Calculated properties

formula & case & functional & remark & result \\
\hline
gaseous SiMe3(NiPr2) & name: (diisopropylamino)trimethylsilane & G0W0@ωB97X-D3(BJ)//ωB97X-D3(BJ) & not checked against measurements & EB of occupied level 18 (numbered from the HOMO, degenerate levels grouped) 21.9 eV; EB of occupied level 19 (numbered from the HOMO, degenerate levels grouped) 22.5 eV; EB of occupied level 20 (numbered from the HOMO, degenerate levels grouped) 23.3 eV; EB of occupied level 21 (numbered from the HOMO, degenerate levels grouped) 24.8 eV; EB of occupied level 22 (numbered from the HOMO, degenerate levels grouped) 27.5 eV \\
gaseous SiF4(py) & name: tetrafluoro(pyridine)silicon & G0W0@ωB97X-D3(BJ)//ωB97X-D3(BJ) & not checked against measurements & EB of occupied level 18 (numbered from the HOMO, degenerate levels grouped) 21.7 eV; EB of occupied level 19 (numbered from the HOMO, degenerate levels grouped) 25.4 eV; EB of occupied level 20 (numbered from the HOMO, degenerate levels grouped) 26.4 eV; EB of occupied level 21 (numbered from the HOMO, degenerate levels grouped) 30.5 eV; EB of occupied level 22 (numbered from the HOMO, degenerate levels grouped) 36.0 eV; EB of occupied level 23 (numbered from the HOMO, degenerate levels grouped) 36.9 eV \\
gaseous SiPhCl3 & name: trichloro(phenyl)silane & G0W0@ωB97X-D3(BJ)//ωB97X-D3(BJ) & not checked against measurements & EB of occupied level 18 (numbered from the HOMO, degenerate levels grouped) 23.9 eV; EB of occupied level 19 (numbered from the HOMO, degenerate levels grouped) 25.3 eV; EB of occupied level 20 (numbered from the HOMO, degenerate levels grouped) 26.3 eV; EB of occupied level 21 (numbered from the HOMO, degenerate levels grouped) 26.8 eV \\